{"formula": "monoclinic Cu4BeZnGe2Se6Te2", "sg": "#6", "case": "(001) in-plane biaxial strain of -1.6%", "xc": "BEEF-vdW", "volume [Å3/atom]": 23.1}